1. tetragonal AgCu2SbTe4 in I-42m, No. 121, (110) in-plane biaxial strain of -1.5%: vdW-DF-cx density of states within about 0.2 eV of the Fermi energy 0.222 states/eV per atom
2. 1T-titanium ditelluride in P-3m1, No. 164: r²SCAN+SOC density of states within about 0.2 eV of the Fermi energy 0.446 states/eV per atom
3. hexagonal V2InC in P6_3/mmc, No. 194: r²SCAN+rVV10 density of states within about 0.2 eV of the Fermi energy 0.622 states/eV per atom
4. hexagonal InCu in P6_3/mmc, No. 194: rev-vdW-DF2 density of states within about 0.2 eV of the Fermi energy 0.449 states/eV per atom, average v_F 10.23 10⁵ m/s
5. tetragonal In5N4As in I-4m2, No. 119: DFT-LDA density of states within about 0.2 eV of the Fermi energy 0.138 states/eV per atom
6. orthorhombic AgPt3 in Pmmm, No. 47: GGA-PBEsol density of states within about 0.2 eV of the Fermi energy 1.295 states/eV per atom, average v_F 2.978 10⁵ m/s, Hill-averaged shear modulus G_H 60.43 GPa, Young's modulus (Voigt–Reuss–Hill average) 167.1 GPa, Hill-averaged Poisson ratio 0.382, polycrystalline longitudinal sound velocity 4.108 km s⁻¹
7. tetragonal Ba2IrO4 in I4/mmm, No. 139, under +3.6% shear between [100] and [001]: GGA-PBEsol density of states within about 0.2 eV of the Fermi energy 0.513 states/eV per atom, E_strain 2.610 meV atom⁻¹, τ 1.556 GPa
8. hexagonal ZnAl3 in P-6m2, No. 187: HISS density of states within about 0.2 eV of the Fermi energy 0.305 states/eV per atom, average v_F 11.07 10⁵ m/s, Hill-averaged shear modulus G_H 19.33 GPa, Young's modulus (Voigt–Reuss–Hill average) 53.62 GPa, elastic modulus C11 119.6 GPa, elastic modulus C12 55.78 GPa